Simulation summary

HCl* → Cl* + H* on Mo₃Si(110), Si termination, O precoverage 11.8 nm⁻², supercell area of 1.35 nm² by harmonic transition-state theory on r2SCAN+rVV10//rev-vdW-DF2 (remark: the same calculation in rev-vdW-DF2 missed its lab check on clean surfaces' barriers; the layer has a lower arrangement that the search missed; the surface itself rearranges) -> log10 of the reaction probability per collision from the gas (300 °C, if the layer doesn't block it) -3.6
tetragonal SrTiO3 (I4/mcm), Co on Ti's site, net spin 2 μB at charge +1 and 1 μB at charge 0 by DFT-HSE06 (remark: the same atoms are lower as another defect; the spin is unsure; depends on the cell's size; the host itself traps this carrier about as well; may include a distortion of the host itself) -> transition level above valence band (+1/0) 0.40 eV, transition level below conduction band (+1/0) 2.95 eV
H₃O⁺-assisted Si–O scission of Si(NH₂)₃-OSiH₃ (SiON cluster model) by H₃PO₄ in water, 3 additional explicit water molecules, 1 M preassociated etchant, associative pathway by PBE0-D3(BJ)/SMD//B3LYP-D4 (remark: this method missed its lab check; probably overstates the barrier, as another protonated group would leave first) -> Gibbs energy barrier at 25 °C (largest rise from the reactants or any minimum reached first) 71.5 kJ/mol, log10 of the Eyring rate per bond in s⁻¹ (25 °C, 1 mol/L of preassociated etchant) 0.3
am-HfO₂ with a surface F concentration of 6.7 at./nm², Hf atom (bonded to 4 N, and to F of the surface) of intact adsorbed Hf(NMe2)4, coverage = 0.84/nm2 by r2SCAN ΔSCF on r2SCAN+rVV10 geometries (remark: not checked against measurements; one small patch, and a learned potential made the glass; the surface is metastable, as it has a lower form; less sure for a transition metal in a compound) -> core-level Hf 4f7/2 binding-energy shift (relative to Hf bonded to 4 N in gaseous Hf(NMe2)4) 1.46 eV, initial-state part of the Hf 4f7/2 shift (relative to Hf bonded to 4 N in gaseous Hf(NMe2)4) 2.34 eV, final-state (screening) part of the Hf 4f7/2 shift (relative to Hf bonded to 4 N in gaseous Hf(NMe2)4) -0.88 eV
SiO₂(101) (α-cristobalite, 4.9 single silanols/nm²), band of the Si-O stretch of OH bonded to Si (mixed with the motion of the slab's own bonds; bend of OH bonded to Si; the higher in wavenumber of 2 such; 5 modes per cell) at the reacting site after the step O-H* + HfCp2Cl2 → O-Hf(C5H5)2Cl* + HCl, 1.6 nm² surface cell by DFT-PBEsol (remark: not checked against measurements; the product may have lower forms) -> infrared intensity (per cell, field normal to the surface) 160 km/mol
a-HfO₂ between two TaN(001) contacts (4.8 extra O/nm²), O atom (bonded to 1 Si at 1.64 Å and 2 Hf at 2.08 to 2.20 Å; bonded to the added Si; 4.3 Å into the amorphous HfO2 from the electrode's outer plane) at Si on Hf's site (3.0 Å into the amorphous HfO2 from the electrode's outer plane) in a stack by DFT-r2SCAN (remark: one small model of the interface; the stack has a lower, rebuilt form; includes a wider rearrangement of the stack) -> Bader charge of O (ground state) -1.53 e, gain of electrons on the atom with a core hole (in the bands within about 1 eV of the Fermi level) 0.00
amorphous In-Ga oxide (In:Ga = 1:2), O atom (neighbours Ga at 1.86 Å (which has 4 O), Ga at 1.88 Å (4 O), In at 2.10 Å (6 O); 2.23 Å from the defect) at an O vacancy (charge 0; the missing O was bonded to 3 In and 1 Ga; nearest metals In at 1.7 Å, Ga at 2.1 Å, In at 2.3 Å, In at 2.4 Å and Ga at 3.0 Å) by LAK on r2SCAN geometries (remark: such values missed their lab check; a learned potential made the glass) -> quadrupole coupling C_Q of ¹⁷O 4.17 MHz, field-gradient asymmetry η 0.16
clean Mo(110) + 1.2 Br/nm², recoil ejection of Br from the surface, Br recoil perpendicular to and away from the surface, outermost site, 3 Br–Mo surface bonds, cell area 0.84 nm², 0 K by r2SCAN+rVV10 on r2SCAN geometries (remark: the same calculation in r2SCAN missed its lab check on differences between elements' cohesive energies) -> frozen-atom removal energy (to take neutral Br far away with every atom frozen) 4.32 eV
baddeleyite (zirconium(IV) oxide), F_{O}–Ti_{Zr} complex, q = +1, 3-fold coordinated O site, host O–Zr bond lengths 2.05–2.16 Å by DFT-r2SCAN -> Bader charge of O (one atom 3.5 Å from the defect's centre) -1.36 e, Bader charge of Zr (one atom 3.8 Å from the defect's centre) 2.67 e, Bader charge of Zr (one atom 4.4 Å from the defect's centre) 2.66 e, Bader charge of O (one atom 5.2 Å from the defect's centre) -1.35 e
Ni₃Sn₄ (C2/m), Ni₃Sn₄-type structure, b < c < a setting, β = 105°, uniaxial tension along [100], all other stress components relaxed by DFT-r2SCAN -> Young's modulus (at small strain) 152 GPa
5-layer AbACaCAbABaBAcA WSe₂, bottom-up stacking notation, uppercase anions by optB86b-vdW (remark: not checked against measurements; sensitive to the choice of valence shells) -> interlayer binding energy (per interface) 24.97 meV/Å²
amorphous phase of HfAl₂O₅, reaction Hf-O + H2 → Hf-H + H-O of one molecule with one Hf-O bond, at one 2.09 Å bond chosen for a low-lying TS, where the attacked Hf has 6 O neighbors and the leaving O has 2 Al and 1 Hf, at 99° and 111° to the bond by PBE0-D3(BJ) on r2SCAN+rVV10 geometries (remark: a learned potential made the glass; the attacked bond doesn't fully break) -> calculated gap of the cell at Γ (at the transition state) 6.25 eV, calculated gap of the cell at Γ (in the product) 6.65 eV
the gas-phase protolysis Ru(Me-amd)2(CO)2 + HCl → Ru(Me-amd)Cl(CO)2 + HMe-amd, HMe-amd: N,N'-dimethylacetamidine, Me-amd: N,N'-dimethylacetamidinate by r2SCAN-D4//ωB97X-D3(BJ) (ωB97X-V for some structures) (remark: the same calculation in ωB97M-V missed its lab check on transition metals' reaction enthalpies) -> reaction enthalpy at 298 K 24.9 kJ/mol
cubic Y2O3 (Ia-3), Hf on Y's site next to interstitial O, charge 0, spin 1/2, on the Y site with 6 O at a mean 2.28 Å, about C1 symmetry, nucleus: O with 4 Y at 2.23 to 2.32 Å, 2.82 Å from the atom with the most spin by r2SCAN on HSE06 geometries (remark: this charge is never the stable one; in a test radical the isotropic part was over 25% off the all-electron value) -> isotropic ¹⁷O hyperfine coupling a -7.05 MHz, axial ¹⁷O hyperfine coupling b (A∥ = a + 2b) -5.50 MHz
C (Fd-3m), Mg on C's site next to O on C's site, charge -1, spin 1/2, about Cs symmetry, nucleus: O with 2 C at 1.42 Å and 1 Mg at 1.75 Å, part of the defect, 2.06 Å from the atom with the most spin by DD-PBE0 on HSE06 geometries -> isotropic ¹⁷O hyperfine coupling a -194 MHz, axial ¹⁷O hyperfine coupling b (A∥ = a + 2b) -12.8 MHz, quadrupole coupling eQVzz/h of ¹⁷O -12.4 MHz, net spin on the atom (in its Voronoi cell) 0.090 electrons
W replacing Ga near the interface of an amorphous HfO₂ layer on amorphous InGaZnO₄, distance from interface 1 into the amorphous InGaZnO₄: 2.8 Å by DFT-r2SCAN (remark: one site in one model; one charge is only metastable; the glass itself may hold the carrier; a lower state of another sort isn't counted) -> transition level above valence band of amorphous InGaZnO4 (+3/+2) 1.93 eV, transition level above valence band of amorphous InGaZnO4 (+3/+1) 1.86 eV
V_O–H pair near the monoclinic HfO₂(001)/amorphous SiO₂ heterointerface, interface 1, 1.5 Å deep in the monoclinic HfO₂ by DFT-HSE06 (remark: one site in one model; the defect moves or rebonds away from this site; its rebonding leaves an atom further out short of a bond; not checked against measurements) -> binding energy (positive if bound) relative to a free H atom (charge 0 before and after) 2.02 eV
regular Si-N bond at the nitrogen-treated SiO₂/4H-SiC interface, polar faces, 0.3 Å into the amorphous SiO2 from interface 1, the Si face, (0001), of 4H-SiC against nitrided SiO2, total charge 0, reaction: Si-N + NH3 → Si-NH2 + H-N by HSE06 + transition-state theory with a kT/h prefactor (remark: one path at one site in one model; more than one step, with one saddle converged; not checked against measurements) -> log10 of the zero-point-corrected forward rate per second (at 125 °C) -26.1, log10 of the zero-point-corrected forward rate per second (at 400 °C) -9.9, log10 of the zero-point-corrected reverse rate per second (at 125 °C) 2.2, log10 of the zero-point-corrected reverse rate per second (at 400 °C) 6.8
pristine rutile SnO₂(110), etch step CCl4(g) → CCl3 (near the surface, with no covalent bond to it) + Cl (on 1 Sn), where the CCl3 is held as a cation (CCl4 breaking its C-Cl bond), cell area 1.29 nm² by rev-vdW-DF2//r2SCAN+rVV10 (remark: not checked against measurements; sensitive to the slab's thickness; the product is barely a minimum) -> reaction energy (from the separated reactants to the product) -0.38 eV
gas-phase ligand exchange Co(tmeda)Cl2 + SiH2I2 → Co(tmeda)ClI + SiH2ClI, tmeda: tetramethylethylenediamine by transition-state theory with Eckart tunneling on PW6B95-D3(BJ)//ωB97X-D3(BJ) (remark: not checked against measurements) -> log10 of the rate constant in cm³ molecule⁻¹ s⁻¹ (100 °C, high-pressure limit) -21.4, log10 of the rate constant in cm³ molecule⁻¹ s⁻¹ (200 °C, high-pressure limit) -20.3, log10 of the rate constant in cm³ molecule⁻¹ s⁻¹ (300 °C, high-pressure limit) -19.6, log10 of the rate constant in cm³ molecule⁻¹ s⁻¹ (400 °C, high-pressure limit) -19.1
CH₃CH₂C adsorbed on the (101̄1) facet of Ni₂Al₃ with Al as the terminating layer by rev-vdW-DF2 -> net Bader charge on the adsorbate -2.27 e, work function change on adsorption (one adsorbate per 1.21 nm²) -0.17 eV, highest harmonic wavenumber of the adsorbate 2990 cm-1
common salt (Fm3̄m), under (110)[11̄0] shear, all other stress components relaxed by DFT-r2SCAN -> distance between the Na-Cl neighbours that the load stretches most (at 0% shear strain) 2.799 Å, distance between the Na-Cl neighbours that the load stretches most (at 1.4% shear strain) 2.819 Å, distance between the Na-Cl neighbours that the load stretches most (at 3.5% shear strain) 2.853 Å, distance between the Na-Cl neighbours that the load stretches most (at 7% shear strain) 2.913 Å, distance between the Na-Cl neighbours that the load stretches most (at 10.5% shear strain) 2.982 Å, distance between the Na-Cl neighbours that the load stretches most (at 14% shear strain) 3.056 Å
paraguanajuatite (Bi2Se3), Ce on Bi's site by r2SCAN+rVV10 with HSE06 band edges + a polaron self-interaction correction (remark: this method missed its lab check on levels) -> zero phonon line (hole capture at charge 0) 0.15 eV, relaxation energy (hole capture at charge 0) 0.18 eV, mean phonon energy (hole capture at charge 0) 19 meV, lower bound on the Huang Rhys factor (hole capture at charge 0) 9.7, classical barrier to nonradiative capture (hole capture at charge 0) 0.00 eV
N2 adsorbed on bare Ni(111), coverage 1.20 per nm², intact by vdW-DF2 (remark: the same calculation in r2SCAN+rVV10 missed its lab check) -> adsorption energy (negative if bound) -0.28 eV
amorphous phase of Ta₂O₅, reaction Ta-O + CH3OH → Ta-OCH3 + H-O of one molecule with one Ta-O bond, lowest identified by screening such bonds by PBE0-D3(BJ) on r2SCAN+rVV10 geometries (remark: the same calculation in r2SCAN+rVV10 missed its lab check on reaction energies; a learned potential made the glass; the search is unsure in glasses with a metal; the attacked bond doesn't fully break) -> reaction energy (from the free gas and the empty glass, negative if favourable) -0.65 eV
amorphous indium gallium oxide with an atomic In:Ga ratio of 2:1, O atom (bonded to 1 In and 3 Ga; 2.68 Å from the defect) at an O vacancy holding two H (charge 0; as two H on metals; the missing O was bonded to 1 In and 2 Ga; nearest metals Ga at 2.0 Å, Ga at 2.1 Å, In at 2.4 Å, In at 2.9 Å and Ga at 3.6 Å) by HSE06 on r2SCAN geometries (remark: such values missed their lab check; a learned potential made the glass) -> quadrupole coupling C_Q of ¹⁷O 2.33 MHz
wurtzite AlN(0001) capacitor with short-circuited Pt(111) electrodes, 8 cation planes thick, fcc Pt strained to fit the film, abrupt single-domain model, with 1/3 N added for each outermost cation at its top interface by RPBE on r2SCAN+rVV10 geometries (remark: not checked against measurements; an electrode reconstructed; such voltages were far off in lab checks, mostly with the wrong sign) -> built-in voltage (top electron barrier minus bottom, at zero displacement field) -0.64 V
hydroxyl-covered (0001) face of alpha-Al₂O₃ with 15.3 bridged OH groups/nm², band of the antisymmetric C-H stretch of CH3 bonded to C (2 modes per cell) at the reacting site after the step O-H* + Ru(EtCp)2 → O-Ru(EtCp)* + EtCpH, 1.4 nm² surface cell by rev-vdW-DF2 (remark: not checked against measurements; the product may have lower forms) -> infrared intensity (per cell, field normal to the surface) 11 km/mol
wurtzite ZnO (P63mc), Ag on Zn's site next to a vacancy of Zn, net spin 2 μB at charge +1 and 1 μB at charge 0 by DFT-HSE06 (remark: the spin is unsure) -> mass-weighted displacement ΔQ between the charge states (+1/0) 3.15 amu^½ Å, largest displacement of an atom between the charge states (+1/0) 0.20 Å
hafnium zirconate (Pc), Ta_{Hf}, total magnetic moment 1 μB for q = -2 and 0 μB for q = -3 by HISS + one-dimensional multiphonon theory with HSE06 coupling (remark: one charge is never the lowest (negative U); a lower electronic state was found; such values missed their lab check badly, and real capture can be far faster) -> direct multiphonon capture cross-section at 300 K (electron capture at charge -2) 8.4e-20 cm²
AlN, layered hexagonal, buckling suppressed by constraint, cation-site dopants Ca (16.7%) and Hf (16.7%), epitaxially strained to the (0001) plane of the wurtzite phase at +2% biaxial strain, single Al₃₂Ca₈Hf₈N₄₈ SQS by HSE06 on r2SCAN+rVV10 geometries (remark: not checked against measurements) -> energy relative to the wurtzite film 203.8 meV per formula unit
Co_3 cluster on the clean α-MoO₃(010) surface, best structure from the search, no reaction with the substrate by r2SCAN+rVV10 (remark: this method missed its lab check; may include a change of the surface itself; an atom lies within the surface) -> binding energy per atom against free atoms (positive if bound) 3.88 eV